Calculated properties

As measured, RhAl (Pm-3m) has a density of 8.1 g/cm³ (X-ray). Within r²SCAN, RhAl (P213) is found to have a calculated density of 7.85 g/cc, a decomposition energy ΔEd (compound minus competing phases) of 184 meV atom⁻¹, a cohesion energy of 5.50 eV atom⁻¹ and a density of states at the Fermi energy of 0.16 per eV per atom. Within r²SCAN, rhombohedral Cs2InBi (#146) is found to have an average volume per atom of 46.5 Å3/atom. orthorhombic MgCuAs (#62) was studied in r²SCAN, where its formation energy from the elements equals -0.43 eV atom⁻¹. Within a study of an altermagnet's splitting in HSE06 (with r2SCAN's k-mesh correction), monoclinic NaCuFe2Se4 (#8) (remark: from a coarse k-mesh) is found to have an average altermagnetic spin splitting (HSE06) of 0.099 eV.